Computed values

Crystal	Symmetry	System	Method	net magnetic moment of the simulation cell (spin only) [μ_B]	Largest on-site spin moment [μ_B]
Ge3N4	I-43d, #220	C-for-N substitution (C_{N}), 1-in-16 replacement	optB88-vdW	1	0.369
MgZnO2	Cm, #8	Li-for-Mg substitution (Li_{Mg}), biaxial ε∥ = -2% on (10-10), 25% Li	TASK	0.996	0.163
CuCrS2	R3m, #160	neutral missing S atom (v_{S}) (6-fold site), calculated in a cell of 28 atoms	r2SCAN	21	3.116
beta-Si3N4	P63/m, #176	neutral N self-interstitial (N_{i}), calculated in a cell of 28 atoms	PBEsol	1	0.197